DFT results

We ran DFT-r2SCAN on a (110) slab of MgScGa intermetallic in F-43m (6.8 Å film) and found that its mean nearest-neighbour distance is 2.745 Å, its extent of the slab's atomic coordinates along the surface normal is 4.670 Å and its shortest interatomic distance d_min is 2.715 Å.
When a (100) slab of uranium copper carbide UCuC2 in P4/nmm (3.5 Å film) is calculated with DFT-PBEsol, the mean nearest-neighbour distance is 1.778 Å, the extent of the slab's atomic coordinates along the surface normal is 1.730 Å and the shortest interatomic distance d_min is 1.433 Å.
We ran DFT-r2SCAN on a (100) slab of osmium bismuth selenide OsBiSe in P21/c (12.0 Å film) and found that its mean nearest-neighbour distance is 2.512 Å, its extent of the slab's atomic coordinates along the surface normal is 10.35 Å and its shortest interatomic distance d_min is 2.354 Å.
When the MnYSiN (100) surface in P4/nmm (3.6 Å film) is calculated with DFT-PBEsol, the mean nearest-neighbour distance is 2.007 Å, the extent of the slab's atomic coordinates along the surface normal is 2.365 Å and the shortest interatomic distance d_min is 1.771 Å.
When a (101) slab of SrSc2In3 intermetallic in P4/mmm (3.5 Å film) is calculated with DFT-r2SCAN, the mean nearest-neighbour distance is 2.995 Å, the extent of the slab's atomic coordinates along the surface normal is 2.003 Å and the shortest interatomic distance d_min is 2.915 Å.
We ran DFT-PBEsol on a (10-10) slab of manganese cobalt germanide MnCoGe in P63/mmc (10.4 Å film) and found that its mean nearest-neighbour distance is 2.376 Å, its extent of the slab's atomic coordinates along the surface normal is 9.357 Å and its shortest interatomic distance d_min is 2.270 Å.
We ran DFT-r2SCAN on a (100) slab of MoCr4 intermetallic in I4/m (12.9 Å film) and found that its mean nearest-neighbour distance is 2.423 Å, its extent of the slab's atomic coordinates along the surface normal is 11.81 Å and its shortest interatomic distance d_min is 2.287 Å.
We ran DFT-r2SCAN on a (100) slab of Nb6VPt intermetallic in I4/mmm (9.1 Å film) and found that its mean nearest-neighbour distance is 2.702 Å, its extent of the slab's atomic coordinates along the surface normal is 6.819 Å and its shortest interatomic distance d_min is 2.633 Å.
We ran DFT-r2SCAN on the ordered Rb0.5K0.5PtO2 (010) surface in Amm2 (4.7 Å film) and found that its mean nearest-neighbour distance is 2.132 Å, its extent of the slab's atomic coordinates along the surface normal is 2.985 Å and its shortest interatomic distance d_min is 1.961 Å.
We ran DFT-r2SCAN on a (11-20) slab of Mg2ScPd2 intermetallic in P-3m1 (9.0 Å film) and found that its mean nearest-neighbour distance is 2.673 Å, its extent of the slab's atomic coordinates along the surface normal is 6.743 Å and its shortest interatomic distance d_min is 2.615 Å.
We ran DFT-r2SCAN on the (11-20) surface of Y4InSnC2 in P-6m2 (3.6 Å film) and found that its mean nearest-neighbour distance is 2.485 Å, its extent of the slab's atomic coordinates along the surface normal is 1.881 Å and its shortest interatomic distance d_min is 2.255 Å.
We ran DFT-r2SCAN on a (100) slab of Pt2Pd8Bi intermetallic in C2/m (20.7 Å film) and found that its mean nearest-neighbour distance is 2.726 Å, its extent of the slab's atomic coordinates along the surface normal is 19.78 Å and its shortest interatomic distance d_min is 2.617 Å.
We ran DFT-r2SCAN on the (110) surface of CaY2Ru in P4/mmm (4.8 Å film) and found that its mean nearest-neighbour distance is 2.945 Å, its extent of the slab's atomic coordinates along the surface normal is 2.711 Å and its shortest interatomic distance d_min is 2.710 Å.
When the MgGeSb2 (11-20) surface in P3m1 (6.6 Å film) is calculated with DFT-r2SCAN, the mean nearest-neighbour distance is 2.652 Å, the extent of the slab's atomic coordinates along the surface normal is 5.178 Å and the shortest interatomic distance d_min is 2.488 Å.
We ran DFT-r2SCAN on the ordered Sr0.5Ca0.5ZnSi (11-20) surface in P-3m1 (10.5 Å film) and found that its mean nearest-neighbour distance is 2.642 Å, its extent of the slab's atomic coordinates along the surface normal is 8.618 Å and its shortest interatomic distance d_min is 2.358 Å.
We ran DFT-r2SCAN on the (110) surface of CoNi2Te2 in Ibam (10.3 Å film) and found that its mean nearest-neighbour distance is 2.500 Å, its extent of the slab's atomic coordinates along the surface normal is 9.448 Å and its shortest interatomic distance d_min is 2.462 Å.